- TiNi2Al (P63/mmc), Zn substituting for Al, 1 in 8: r²SCAN DOS near EF (about ±0.4 eV) 0.647 states/eV per atom
- LuIr3B2 (P6/mmm), Sc substituting for Lu, 1 in 6: AM05 DOS near EF (about ±0.4 eV) 0.347 states/eV per atom
- Ti5NbZn6 (Immm): HSEsol DOS near EF (about ±0.4 eV) 0.403 states/eV per atom, spin polarisation near the Fermi level 12.42 %, maximum spin magnetic moment on a single atom 0.867 μ_B
- HfZrCN (P4mm), Sn substituting for Zr (next to 2 C and 4 N), 1 in 12: r2SCAN+SOC DOS near EF (about ±0.4 eV) 0.225 states/eV per atom
- Zr₂RuPd (P4/mmm), Ru_Zr⁰ defect, 32-site supercell: HISS DOS near EF (about ±0.4 eV) 0.515 states/eV per atom
- Ti₃Se₄ (P6₃/m): GFN1-xTB (tight binding) (remark: doubtful: it relaxed to a cell whose proportions differ from the given one's by over 8%) DOS near EF (about ±0.4 eV) 2.861 states/eV per atom
- Mg₂NiAu₄ (I4/mmm): HSE DOS near EF (about ±0.4 eV) 0.250 states/eV per atom
- Zr₃Ta₃NiGe₂ (P-62m): DFT-LDA DOS near EF (about ±0.4 eV) 0.643 states/eV per atom
- NbW₃S₃Se₅ (P3m1), V_S⁰ defect (site 1 of 3), 36-site supercell: r²SCAN DOS near EF (about ±0.4 eV) 0.283 states/eV per atom
- YRhPdIn (F-43m), V_Pd⁰ defect, 32-site supercell: r²SCAN DOS near EF (about ±0.4 eV) 0.572 states/eV per atom
- MgPd₂Cu (C2/m), Zn_Cu defect, 1 of 8 replaced: WC DOS near EF (about ±0.4 eV) 0.242 states/eV per atom
- rock-salt HfN (Fm-3m), Cd substituting for Hf, 12.5% Cd: r²SCAN DOS near EF (about ±0.4 eV) 0.274 states/eV per atom
- LuLaO2 (R-3m), neutral H interstitial, 28-atom cell: HSEsol DOS near EF (about ±0.4 eV) 0.171 states/eV per atom
- ScZrN₂ (P4/mmm), Sb_Sc defect, 1 of 8 replaced: r2SCAN+SOC DOS near EF (about ±0.4 eV) 0.220 states/eV per atom
- Mn5Co2 (C2/c): HSE DOS near EF (about ±0.4 eV) 0.680 states/eV per atom
- Sn₅Ge₈Si (Imm2), Al_Ge defect (site 6 of 8), 1 of 16 replaced: r2SCAN+SOC DOS near EF (about ±0.4 eV) 0.120 states/eV per atom